Simulation summary

Within r2SCAN, NbPtAu (Cmcm) is found to have a density of states within about 0.2 eV of the Fermi level of 0.574 states/eV per atom.
Within r2SCAN, Ag substituting for Mg in MgTiFe4 (F-43m) (1 in 4) (remark: doubtful) is found to have a substitution energy of 0.26 eV.
A two-dimensional structure of S$_{2}$Se$_{2}$VZr (P2/m) (2-layer) was studied in rev-vdW-DF2, where its density of states within about 0.2 eV of the Fermi level equals 0.535 states/eV per atom, its spin polarisation near the Fermi level equals 74.75 % and its largest spin moment on one atom equals 1.056 μB.
Within r2SCAN, Ag2GaS3 (Cc) is found to have a theoretical band gap of 0.00 eV.
A neutral native Ga interstitial in Ca-Au-Ag-Ga compound Ca$_{2}$Au$_{4}$AgGa$_{3}$ (P$\bar{4}$m2) (supercell size: 30 atoms) was studied in optPBE-vdW, where its density of states within about 0.4 eV of the Fermi level equals 0.396 states/eV per atom.
Within PBEsol+DMFT, the (001) face of MnAlSi (manganese aluminum silicide) (P4/nmm) (22.8 Å thin film) is found to have a largest lasting moment of a d shell in the paramagnet of 1.489 μB, a largest instantaneous moment of a d shell of 2.321 μB and a mass enhancement of the quasiparticles of 3.095.
Ge substituting for Ga in Sc10Ga3As3 (P-62m) (1 in 6) was studied in LDA (remark: doubtful: it includes the strain energy of another functional's geometry), where its substitution energy equals -0.85 eV.
In incorporated on the Al sublattice in Ni-Cu-Al compound Ni$_{2}$Cu$_{3}$Al$_{3}$ (P$\bar{6}$2m) (substituted fraction x = 1/9) was studied in PBEsol, where its substitution energy equals 1.21 eV.
Within PET-OMat-S (machine-learned potential), a neutral Te-on-Mn antisite in MnTe2 (Cmcm) (24-atom cell, Mn-rich) (remark: doubtful: it includes the strain energy of another functional's geometry) is found to have a defect formation energy of 1.75 eV.
Within PET-OMat-S (machine-learned potential), the (11$\bar{2}$0) face of As$_{2}$CoO$_{6}$ (P$\bar{3}$1m) (4.8 Å thin film) (remark: not the ground state) is found to have a surface energy of 0.97 J/m².
The (010) face of CoPS (P2$_{1}$/c) (5.3 Å thin film) was studied in LDA, where its ionization potential equals 4.96 eV.
the Mn-Pd-Co compound MnPdCo$_{6}$ (P$\bar{6}$m2) was studied in OFR2 (remark: doubtful: it includes the strain energy of another functional's geometry), where its energy of formation equals 0.10 eV per atom.
Mn3Si (Fm-3m) was studied in PBEsol (remark: doubtful), where its net moment equals 0.27 μB per atom.
Within optB88-vdW, a neutral W-on-Nb antisite (site 2 of 2) in TiNb2WAl12 (Cmm2) (48-atom cell) is found to have a density of states within about 0.4 eV of the Fermi level of 0.227 states/eV per atom.
C incorporated on the N sublattice (site 2 of 2) in Sc$_{4}$ZnN$_{3}$ (scandium zinc nitride) (P6$_{3}$/mmc) (16.7% C-doped) was studied in BEEF-vdW, where its density of states within about 0.4 eV of the Fermi level equals 0.426 states/eV per atom.
S$_{6}$SeSn$_{4}$Te (P3m1) was studied in LDA, where its density of states within about 0.4 eV of the Fermi level equals 0.173 states/eV per atom.
The (10-10) surface of Mo2GaC MAX phase (P63/mmc) (13.1 Å film) was studied in PBEsol, where its surface energy equals 2.87 J/m².
A sheet of Ga4TeSeS2 was studied in MS1 (remark: doubtful), where its electron affinity equals 3.60 eV.
The (110) face of Heusler AlPd$_{2}$Ti (Fm$\bar{3}$m) (19.7 Å thin film) was studied in r2SCAN, where its mean distance to the nearest neighbour equals 2.647 Å, its distance between the film's outermost nuclei equals 17.63 Å and its shortest distance between two atoms equals 2.565 Å.
A (0001)-oriented film of Ba-Pb compound BaPb$_{3}$ (approx. thickness 14 Å, In instead of the outermost Pb) was studied in HISS, where its density of states within about 0.2 eV of the Fermi level equals 0.668 states/eV per atom.
The (110) surface of CrTaC2 (P4/mmm) (4.3 Å film) was studied in LDA (remark: doubtful: it includes the strain energy of another functional's geometry), where its surface energy equals 1.77 J/m².
Within PBEsol, Ge incorporated on the O sublattice in alpha-quartz O$_{2}$Si (substituted fraction x = 1/18) is found to have a theoretical widest gap near the Fermi level of 1.992 eV and a theoretical gap between filled and empty levels of 1.161 eV. In the lab, undoped O2Si (quartz, P3121) shows a band gap of 9.0 eV (approximate).
La3Pt2CuIn3 (P-62m) was studied in SevenNet-l3i5 (machine-learned potential), where its elastic constant C44 equals 22.22 GPa, its Poisson's ratio (Hill average) equals 0.390, its longitudinal speed of sound in a polycrystal equals 3.328 km/s, its transverse speed of sound in a polycrystal equals 1.416 km/s and its elastic Debye temperature equals 164.8 K.
Y$_{6}$FeSb$_{2}$ (yttrium iron antimonide) (P$\bar{6}$2m) was studied in HSE12s (remark: doubtful: the cells may be in different spin or electronic states, so their differences needn't come from the stated change), where its density of states within about 0.4 eV of the Fermi level equals 0.755 states/eV per atom, its spin polarisation near the Fermi level equals -17.61 % and its largest spin moment on one atom equals 3.326 μB.